Crystal	Symmetry	Case	Theory	Calculated smallest direct gap [eV]
SnSiO4	Cmmm	+4.5% shear strain between [001] and [010]	HSE06@PBE	4.159